Calculated properties

At the DFT-PBEsol level, a (110) film of TaNiGa (about 12 Å thick) shows a length of lattice vector a of 4.029 Å, a b of 10.19 Å, an average nearest-neighbor distance of 2.475 Å and a separation of the outermost nuclei along the surface normal of 10.49 Å.
At the r2SCAN+D3(BJ) level, NbW3S6Se2 (Imm2) shows a length of lattice vector a of 3.245 Å, a b of 24.87 Å and a unit-cell edge length c of 5.620 Å.